single Cu atom on freestanding 1T-SnS2 monolayer with one S vacancy in the top S layer; rev-vdW-DF2 on r2SCAN+rVV10 geometries (remark: not checked against measurements); Ea for penetration of the sheet from above, from the landing site 1.29 eV; penetration barrier from below, relative to the landing site 1.94 eV